Task: estimate the PBEsol result for ordered Cd0.5Zn0.5O (space group R3m) (remark: without LO-TO splitting).
Answer: highest phonon wavenumber at q = 0 (without LO–TO splitting) 559 1/cm

Q: What does r2SCAN give for In2AlBi3 (space group P3m1)?
A: The c33 is 73.12 GPa, the c44 is 16.98 GPa, the Poisson's ratio (Hill) is 0.286, the polycrystalline longitudinal sound velocity is 3.081 km s⁻¹, the transverse acoustic velocity v_T in polycrystalline form is 1.686 km s⁻¹ and the elastic-constant Debye temperature T_D is 168.9 K.

Q: What does LDA give for HfMo2ReS8 (space group P3m1) (-1.5% uniaxial strain along [0001])?
A: The DOS within ~0.4 eV of E_F is 0.284 states/eV per atom and the largest on-site spin moment is 0.001 μB.

Task: estimate the PBE result for CoNi3GeSi3 (space group Pm) (with the lattice vectors of CoPt3GeSi3).
Answer: average nearest-neighbor distance 2.389 Å and mean distance between the nickel site and the 10 closest atoms 2.661 Å